{"compound": "MoO2F2* dissociation to MoOF2* + O* at the (321) surface of molybdenum", "method": "r2SCAN+rVV10//rev-vdW-DF2", "remark": "the same calculation in rev-vdW-DF2 missed its lab check; it probably has a faster way to split", "activation barrier from the adsorbed reactant [eV]": 0.42, "energy of the transition state relative to the gas-phase reactant [eV]": -5.45}
{"compound": "CO adsorbed on N-terminated ε-TaN(10-11)", "method": "detailed balance with unit sticking on optB88-vdW//rev-vdW-DF2", "remark": "the same calculation in rev-vdW-DF2 missed its lab check on binding energies", "log10 of the desorption rate constant in s⁻¹ (200 °C)": -3.2, "log10 of the desorption rate constant in s⁻¹ (300 °C)": 0.3, "log10 of the desorption rate constant in s⁻¹ (400 °C)": 2.7}
{"compound": "Ru(0001)-p(2×2)-O (θ = 1/4, hcp sites)", "system": "N atom (bonded to N and C, and to Ru of the surface) of intact adsorbed benzotriazole, adsorbed at an areal density of 0.99/nm²", "method": "RPBE ΔSCF on r2SCAN+rVV10 geometries", "remark": "not checked against measurements", "core-level N 1s binding-energy shift (relative to N bonded to N and C in gaseous benzotriazole, after adding the adsorbate-free surface's work function) [eV]": -0.97}
{"compound": "cubic CoSi2", "space_group": "Fm-3m", "system": "freestanding 0.82 nm thick membrane with (111) surface orientation, made, 8-layer slab, Si-terminated on both sides, outermost Si–Si interlayer spacing 1.53 Å before relaxation, transport along [1-21] at 300 K", "method": "PBEsol on rescaled r2SCAN geometries", "remark": "not checked against measurements", "ballistic conductance per width [G₀/nm]": 6.94, "ballistic conductance per cross-sectional area [×10¹⁵ S/m²]": 0.657, "ratio to the bulk's ballistic conductance per area": 0.803, "ratio to the bulk's conductivity (at the same constant relaxation time)": 0.683}
{"compound": "N at the Cu/TiN coincidence interface (Cu(111) ∥ TiN(111), N-terminated)", "system": "solute in place of Cu, 1.7 Å away from the interface plane, areal density one solute per 0.66 nm², 4:3 cell matching, rotation angle 30°, TiN in-plane strains of -2.4% and -2.4%", "method": "DFT-r2SCAN", "remark": "not checked against measurements; an idealized interface, with no sites tried inside the TiN", "segregation energy from an interstitial site in bulk Cu (negative if bound) [eV]": 0.42}
{"compound": "melt-quenched amorphous InGaZnO4 (quench rate 3 K/ps)", "system": "O atom (bonded to 1 In, 1 Ga and 1 Zn; 3.03 Å from the defect) at interstitial H (charge -1; as H on metal; nearest metals Ga at 1.6 Å, Zn at 2.0 Å, Ga at 2.7 Å, Ga at 2.8 Å and Zn at 3.0 Å)", "method": "DFT-r2SCAN", "remark": "such values missed their lab check; a learned potential made the glass; usually not the lowest form at this charge", "quadrupole coupling C_Q of ¹⁷O [MHz]": 4.49, "field-gradient asymmetry η": 0.67}
{"compound": "an isolated pair of neutral Os and Pb atoms", "system": "lowest electronic state found, classical scattering by the repulsive part of the potential, by centre-of-mass energy", "method": "scalar-relativistic MP2", "remark": "not checked against measurements", "momentum-transfer cross section (at 100 eV) [Å²]": 5.98, "momentum-transfer cross section (at 300 eV) [Å²]": 3.98}
{"compound": "solid Rh(cod)(C5H5)", "system": "molecular crystal, space group P21/c, 4 formula units per primitive cell, hypothetical packing copied from the Co analogue", "method": "r2SCAN+rVV10//rev-vdW-DF2", "remark": "the same calculation in rev-vdW-DF2 missed its lab check on differences between like compounds; melting and decomposition are ignored; a very soft mode may overstate the entropy and pressure", "log10 of the vapor pressure in Pa (25 °C)": -2.3, "log10 of the vapor pressure in Pa (50 °C)": -0.9, "log10 of the vapor pressure in Pa (100 °C)": 1.4, "log10 of the vapor pressure in Pa (150 °C)": 3.0, "sublimation temperature at a vapor pressure of 1 Torr [K]": 395}
{"compound": "gas-phase dissociative electron attachment e⁻ + HNEt2 → CH3CH2NHCH2⁻ + CH3", "system": "parent molecule: diethylamine", "method": "PBE0-D3(BJ)//ωB97X-D3(BJ)", "remark": "not checked against measurements", "thermochemical threshold energy at 0 K [eV]": 3.87}
{"compound": "α-SnO", "space_group": "P4/nmm", "system": "interstitial Li", "method": "DD-RSH-CAM", "distance from the Li atom to its nearest neighbour, O (charge +1) [Å]": 2.14}
{"compound": "amorphous 10:1:1 indium-gallium-zinc oxide", "system": "O atom (bonded to 2 In and 1 Ga at 1.88 to 2.07 Å), no defects, quench #4", "method": "HSE06 on r2SCAN geometries", "remark": "such values missed their lab check; a learned potential made the glass", "quadrupole coupling C_Q of ¹⁷O [MHz]": 6.51}
{"compound": "cyclo[CH2CH2CH2CH2CHCH](ads) on RuAl(100), Al-terminated", "method": "detailed balance with unit sticking on optB88-vdW//rev-vdW-DF2", "remark": "the same calculation in rev-vdW-DF2 missed its lab check on binding energies", "log10 of the desorption rate constant in s⁻¹ (200 °C)": 7.5, "log10 of the desorption rate constant in s⁻¹ (300 °C)": 9.2, "log10 of the desorption rate constant in s⁻¹ (400 °C)": 10.4}
{"compound": "NH4⁺-assisted Si–O cleavage by aqueous HF2⁻ in the Si(OSiH3)F2-OSiH3 model of SiO2", "system": "explicit solvation by 3 extra waters, 1 molar etchant in preassociated form, associative channel, distinct from the lowest channel identified", "method": "ωB97M-V/SMD//B3LYP-D4", "remark": "this method missed its lab check", "Gibbs energy barrier at 25 °C (largest rise from the reactants or any minimum reached first) [kJ/mol]": 30.4}
{"compound": "16-formula-unit anatase TiO2 cell containing 1 substitutional Al_Ti and 1 interstitial Li_i", "system": "most stable configuration found, fully relaxed cell", "method": "r2SCAN+rVV10", "remark": "this method missed its lab check; the rutile cell can't hold a distortion that may lower it; these methods wrongly put other TiO2 phases below rutile", "energy relative to the rutile phase [meV per formula unit]": -13.7}
{"compound": "gallium zinc oxide (amorphous, 5 Ga per 1 Zn)", "system": "Ga atom (bonded to 4 O; 3.32 Å from the defect) at an O vacancy (charge 0; the missing O was bonded to 2 Ga and 2 Zn; nearest metals Ga at 1.5 Å, Ga at 1.7 Å, Zn at 2.5 Å, Zn at 2.6 Å and Ga at 3.3 Å)", "method": "DFT-r2SCAN", "remark": "such values missed their lab check; a learned potential made the glass", "quadrupole coupling C_Q of ⁷¹Ga [MHz]": 19.6, "field-gradient asymmetry η": 0.21}
{"compound": "TiN(111) surface with 1 ML of NH at the lattice positions of the next N layer", "system": "reaction N-H* + Ru(EtCp)2 → N-Ru(EtCp)* + EtCpH (Ru(EtCp)2 = bis(ethylcyclopentadienyl)ruthenium), lateral cell area: 0.93 nm²", "method": "r2SCAN+rVV10", "remark": "not checked against measurements; the gaseous product is hardly bound there", "reaction energy (from the separated reactants to the adsorbed products) [eV]": 1.15}